Simulation summary

PBEsol gives a lone W adatom on a double pseudomorphic Mo layer supported on W(110) (remark: the same calculation in r2SCAN+rVV10 missed its lab check on metal adatoms; the added element's arrangement is assumed) an adsorption energy relative to the free atom (negative = bound) of -7.307 eV. PBEsol predicts that a single Ir atom adsorbed on Mo(110) at a biaxial strain of −1.5% (remark: the same calculation in r2SCAN+rVV10 missed its lab check on metal adatoms) has an adsorption energy relative to the free atom (negative = bound) of -8.133 eV. r2SCAN+rVV10 predicts that a single Ru atom adsorbed on Cu(111) at a biaxial strain of −1.5% (remark: this method missed its lab check on metal adatoms) has an adsorption energy relative to the free atom (negative = bound) of -3.436 eV. PBEsol gives a single Ir adatom on a pseudomorphic Ir overlayer one atomic layer thick on Ru(0001) (remark: the same calculation in r2SCAN+rVV10 missed its lab check on metal adatoms; the added element's arrangement is assumed) an adsorption energy relative to the free atom (negative = bound) of -6.116 eV.